## rhombohedral Ca3Al2O6 (tricalcium aluminate) (space group #146), (21-31) facet
r2SCAN meta-GGA results
surface energy: 1.29 J/m²

## (01-18) rhombohedral AsInTeZn surface (space group #160)
r2SCAN meta-GGA results
surface energy: 0.45 J/m²